{"compound": "Sc4RuPt2", "space_group": "R-3m, rhombohedral", "method": "r²SCAN", "real dielectric function ε1(633 nm)": -3.9, "ε2 at 633 nm": 15}